{"compound": "a free-standing (001) film of 6 cation layers cut from monoclinic (P21/c) Hf0.5Zr0.5O2", "system": "Hf and Zr in alternate planes, 2×1 cell, bare, doped with 1 Mg for Hf and 1 O vacancy per 53 Å² cell, dopants in the outermost cation layer at the face with the lower vacuum level before doping", "method": "LDA on r²SCAN+rVV10 geometries", "remark": "not checked against measurements", "solution energy of magnesium for host + rock-salt MgO → Mg-doped host + monoclinic HfO2 [eV per Mg]": -0.322, "vacuum-level shift on doping at the face where the level was initially higher minus that at the face where it was initially lower [eV]": 0.57}